Computed values

We ran PBEsol+DMFT on RuPd2Al3 (P4/mmm) and found that its highest long-lived on-site d-electron moment in the paramagnetic (PM) phase is 0.046 Bohr magnetons, its max. d-shell μ_inst is 1.349 Bohr magnetons and its mass enhancement m*/m is 1.033.
When Sn2S3Se (No. 2) is calculated with r²SCAN+D3(BJ), the volume per atom is 24.2 Å³/atom.